* ZnRhRuTi, thin film exposing the (110) face, about 8 Å thick, with Ni for the outermost Rh: vdW-DF-cx (remark: doubtful) density of states within about 0.2 eV of the Fermi level 0.646 states/eV per atom
* MgRh2, (10-10) film, about 13 Å thick, with In for the outermost Mg: HSE12s density of states within about 0.2 eV of the Fermi level 0.409 states/eV per atom
* CuAuSn [F-43m], (110) surface, 8.6 Å film: HSEsol (remark: doubtful) density of states within about 0.2 eV of the Fermi level 0.278 states/eV per atom
* Zn5NbZr4 (110) [P4/mmm], 7.1 Å film: r2SCAN+SOC density of states within about 0.2 eV of the Fermi level 0.947 states/eV per atom
* GaCoRhNb [F-43m]: BEEF-vdW density of states within about 0.2 eV of the Fermi level 0.368 states/eV per atom, mean Fermi velocity 2.074 10⁵ m/s, spin polarisation near the Fermi level 24.82 %, largest spin moment on one atom 1.420 μB
* Pt4BaSi4 [I4/m]: HSEsol density of states within about 0.2 eV of the Fermi level 0.152 states/eV per atom
* Zn2Pd8Sb (110) [C2/m], 11.6 Å film: r2SCAN+SOC density of states within about 0.2 eV of the Fermi level 0.447 states/eV per atom
* Ba2Au [I4/mcm], (100) surface, 11.8 Å film: r2SCAN density of states within about 0.2 eV of the Fermi level 0.834 states/eV per atom
* UOS [P4/nmm], (100) surface, 5.6 Å film: PBEsol (remark: doubtful) density of states within about 0.2 eV of the Fermi level 1.975 states/eV per atom, spin polarisation near the Fermi level 94.56 %
* Pt2AgGa2 [P4/mbm], (101) surface, 10.5 Å film: PBEsol density of states within about 0.2 eV of the Fermi level 0.338 states/eV per atom
* Sn3Se4 [R-3m]: rVV10 density of states within about 0.2 eV of the Fermi level 0.584 states/eV per atom
* In2Pd3Sb (110) [Cmcm], 12.2 Å film: r2SCAN+SOC density of states within about 0.2 eV of the Fermi level 0.438 states/eV per atom
* AlLaGe2 (001) [Cmcm], 4.7 Å film: r2SCAN (remark: doubtful) density of states within about 0.2 eV of the Fermi level 0.388 states/eV per atom
* Ti3Sn, (110) film, about 10 Å thick, with In for the outermost Sn: PBEsol density of states within about 0.2 eV of the Fermi level 1.377 states/eV per atom, spin polarisation near the Fermi level 8.55 %, largest spin moment on one atom 0.686 μB
* NiCo3 [R-3m]: r2SCAN density of states within about 0.2 eV of the Fermi level 0.847 states/eV per atom, mean Fermi velocity 3.634 10⁵ m/s, spin polarisation near the Fermi level -69.61 %, largest spin moment on one atom 1.930 μB
* BiSn2Au (11-20) [R-3m], 8.5 Å film: PBEsol (remark: doubtful) density of states within about 0.2 eV of the Fermi level 0.509 states/eV per atom
* Ni2TaTiSi2 (010) [Amm2], 3.9 Å film: r2SCAN density of states within about 0.2 eV of the Fermi level 0.993 states/eV per atom
* AlCu2Ta [P4/mmm]: LDA density of states within about 0.2 eV of the Fermi level 0.497 states/eV per atom, mean Fermi velocity 5.798 10⁵ m/s
* Ni8Hf (110) [I4/mmm], 10.7 Å film: HSE06 density of states within about 0.2 eV of the Fermi level 0.263 states/eV per atom, spin polarisation near the Fermi level -2.41 %, largest spin moment on one atom 0.864 μB
* NiY2Ge6 (010) [Amm2], 5.9 Å film: HSE06 density of states within about 0.2 eV of the Fermi level 0.412 states/eV per atom
* AlScGe, thin film exposing the (100) face, about 8 Å thick (on the ordered crystal's own axes), with Tl for the outermost Al: r2SCAN density of states within about 0.2 eV of the Fermi level 0.511 states/eV per atom
* La2NTe [P4/nmm]: WC density of states within about 0.2 eV of the Fermi level 0.463 states/eV per atom
* Pt3W (100) [Pmmn], 9.1 Å film: optB88-vdW density of states within about 0.2 eV of the Fermi level 0.783 states/eV per atom
* Mo3W2Ta3 (100) [Immm], 4.8 Å film: PBEsol density of states within about 0.2 eV of the Fermi level 1.332 states/eV per atom
* Mg3Si2 (100) [P4_32_12], 10.4 Å film: PBEsol density of states within about 0.2 eV of the Fermi level 0.324 states/eV per atom
* Ga2Mn2Se5 [P-3m1], atomically thin sheet, 2 layers: r2SCAN (remark: not the ground state) density of states within about 0.2 eV of the Fermi level 0.057 states/eV per atom, largest spin moment on one atom 4.526 μB
* AlRuMo (110) [I4mm], 8.3 Å film: r2SCAN+SOC density of states within about 0.2 eV of the Fermi level 0.563 states/eV per atom
* CaLa5 [P4/mmm], (110) surface, 5.1 Å film: r2SCAN density of states within about 0.2 eV of the Fermi level 1.637 states/eV per atom
* Mo3CoNi2Si3 [Imm2], (010) surface, 8.1 Å film: LDA density of states within about 0.2 eV of the Fermi level 0.648 states/eV per atom
* PtTi (110) [P4/mmm], 17.7 Å film: HSE06 density of states within about 0.2 eV of the Fermi level 0.860 states/eV per atom
* Rh4CoNi5 [C2/m]: PBEsol density of states within about 0.2 eV of the Fermi level 1.593 states/eV per atom, spin polarisation near the Fermi level -12.09 %, largest spin moment on one atom 1.726 μB
* Sc2TiNbGe2 [P-4m2]: r2SCAN density of states within about 0.2 eV of the Fermi level 0.725 states/eV per atom